DFT results

Compound  Space group  Case  Theory  Remark  Dissociative adsorption barrier of gas-phase N2 (r2SCAN) [eV]  Dissociative chemisorption energy of N2 with fragments on neighbouring sites at the r²SCAN level [eV]
Er-Ni-Al compound Er2Ni2Al  #71  (001) surface plane  r²SCAN  on (001), next to Al, Er and Ni  0.14  -2.71
gallium hafnium nitride (GaHf3N2)  #194  (10-10) surface plane  r²SCAN  on (10−10), next to Ga and Hf  0.72  -2.87